DFT results

[DFT-r2SCAN] cubic Ra₂BiIrO₆ (Fm3̄m, #225), 193Ir Mössbauer spectroscopy: quadrupole splitting ΔEQ of Ir = 0.00 mm/s
[DFT-r2SCAN] orthorhombic ZrPtAl₂ (Pnma, #62): Vzz(Pt) = -7.03 ×10²¹ V/m², asymmetry parameter of the electric field gradient at Pt = 0.97